Li2HfWO6 (space group R3)
functional: DFT-PBE
V/N: 10.9 Å³ per atom

In4AlP2As3 (space group I-4m2)
functional: DFT-r2SCAN
V/N: 26.2 Å³ per atom